Simulation summary

Calculations on CaMn$_2$F$_6$ (space group P4$_2$/mnm) with r2SCAN+U (remark: without LO-TO splitting) yield a highest phonon wavenumber at q = 0 (without LO–TO splitting) of 464 cm^-1.
Calculations on Ba$_4$OI$_6$ (space group P6$_3$mc) with r2SCAN+rVV10 (remark: without LO-TO splitting) yield a highest phonon wavenumber at q = 0 (without LO–TO splitting) of 294 cm^-1.
Calculations on Ba3CoSn2O9 (space group P-3m1) with r2SCAN+U (remark: without LO-TO splitting) yield a highest phonon wavenumber at q = 0 (without LO–TO splitting) of 742 cm^-1.
Calculations on Ba$_2$SrBiO$_6$ (space group P2$_1$/c) with r²SCAN (remark: without LO-TO splitting) yield a highest phonon wavenumber at q = 0 (without LO–TO splitting) of 602 cm^-1.